- scandium oxide ScO2 (P-1), +1% uniaxial strain along [001]: HSE03 calculated band gap E_g 0.0 eV
- MgPtNiAl (F-43m): HSE06 calculated band gap E_g 0.0 eV
- chalcopyrite CdSiP2, +2.4% uniaxial strain along [110]: r2SCAN calculated band gap E_g 1.4 eV; vs experiment: unstrained CdSiP2 (chalcopyrite, I-42d): band gap 2.2 eV (298 K)
- Al5N2P3 (R3m): HSE06 calculated band gap E_g 0.6 eV
- V-Ru-Cd compound VRu2Cd (Fm-3m), at 10 GPa: HISS+SOC calculated band gap E_g 0.0 eV
- Ag2HgSnS2Se2 (Fmm2), +2.4% biaxial strain in the (001) plane: rVV10 calculated band gap E_g 0.0 eV
- CdZn3S3Te (Cm), +3% uniaxial strain along [100]: HSE06 calculated band gap E_g 1.1 eV
- tungsten sulfide WS (I4_1md): HSE06 calculated band gap E_g 0.0 eV
- GaAl2P3 (I-4m2), at 2 GPa: PBE0 calculated band gap E_g 2.9 eV
- zinc-blende LiF (F-43m): r2SCAN calculated band gap E_g 8.8 eV; vs experiment: LiF (Fm-3m): band gap 13.6 eV (direct, at zone centre)
- Cd6Te3S2Se (Cm): r2SCAN calculated band gap E_g 1.1 eV
- LiGeNO (Pmmn): HSE06 calculated band gap E_g 3.4 eV